Calculated properties

1. Ca₃Th₂PuP₆ (space group C2/m): r2SCAN+rVV10 net magnetic moment μ 0.0 Bohr magnetons per atom
2. wurtz-kesterite Ag₂FeSiS₄: r2SCAN net magnetic moment μ 0.0 Bohr magnetons per atom
3. InUS₄ (space group P2/m): r2SCAN+rVV10 net magnetic moment μ 0.0 Bohr magnetons per atom
4. Ag3Pb4F12 (space group Im-3): r2SCAN net magnetic moment μ 0.1 Bohr magnetons per atom
5. Rb₈Tl₁₁ (space group R3̄c): r2SCAN net magnetic moment μ 0.0 Bohr magnetons per atom
6. La₆RhAu₂ (space group P2₁/c): r2SCAN net magnetic moment μ 0.1 Bohr magnetons per atom
7. Co₅IrAl₆ (space group Cmmm): r2SCAN net magnetic moment μ 0.0 Bohr magnetons per atom
8. Sr2MnTiO6 (space group Fm-3m): r2SCAN+U net magnetic moment μ 0.0 Bohr magnetons per atom